* Hf2CoN [Cmcm], -1.6% uniaxial strain along [010]: GGA-PBEsol volume 13 Å^3/atom
* Ba2CdWO6 [I4/m]: LDA electron effective mass m* 1.87 m0